{"formula": "Ti₅Mg₂", "sg": "C2/m, monoclinic", "case": "under uniaxial strain of +2.25% in the [010] direction, other dimensions fixed", "xc": "EAM (force field)", "strain energy [meV atom⁻¹]": 3.814, "uniaxial stress (+ tensile, − compressive) [GPa]": 2.806}
{"formula": "Ti₅Co₆Cu", "sg": "Immm, orthorhombic", "case": "under uniaxial strain of +3% in the [001] direction, other dimensions fixed", "xc": "EAM (force field)", "remark": "doubtful: it relaxed to a cell whose proportions differ from the given one's by over 8%", "strain energy [meV atom⁻¹]": 7.196, "uniaxial stress (+ tensile, − compressive) [GPa]": 5.451}
{"formula": "Cd5Zn2Se2Te5", "sg": "R3m", "case": "+2.4% uniaxial strain along [0001], other dimensions held", "xc": "r²SCAN", "strain energy [meV atom⁻¹]": 4.033, "uniaxial stress (+ tensile, − compressive) [GPa]": 1.863}
{"formula": "YSc₂Al₂N₅", "sg": "R3m, rhombohedral", "case": "(0001)-plane biaxial strain: -2%", "xc": "r²SCAN", "strain energy [meV atom⁻¹]": 14.71, "mean biaxial stress (tension positive) [GPa]": -10.97}
{"formula": "Sn₇S₂Se₂Te₃", "sg": "R3̄m, rhombohedral", "case": "+2.4% equibiaxial strain in (0001), other strain components zero", "xc": "PET-OMat-S (machine-learned potential)", "strain energy [meV atom⁻¹]": 10.40, "mean biaxial stress (tension positive) [GPa]": 2.220}
{"formula": "SnAu₂H₈", "sg": "P1̄, triclinic", "case": "-0.8% axial strain in the [100] direction", "xc": "rev-vdW-DF2", "strain energy [meV atom⁻¹]": 0.140, "uniaxial stress (+ tensile, − compressive) [GPa]": -0.247}
{"formula": "Ba₂AuN", "sg": "Cmcm, orthorhombic", "case": "(001)-plane biaxial strain: -2%", "xc": "PBEsol", "strain energy [meV atom⁻¹]": 5.156, "mean biaxial stress (tension positive) [GPa]": -1.640}
{"formula": "Y₄Rh₂Co₂BC", "sg": "I4/mmm, tetragonal", "case": "under uniaxial strain of -1.5% in the [001] direction, other dimensions fixed", "xc": "HSE06", "remark": "doubtful", "strain energy [meV atom⁻¹]": 3.880, "uniaxial stress (+ tensile, − compressive) [GPa]": -4.748}